DFT results

r2SCAN gives LaCe2MoN5 (I4/mcm) a calculated band gap of 0.00 eV.
HSE06 predicts that monoclinic Li3MnPu2S6 (C2/m) has a calculated band gap of 0.17 eV.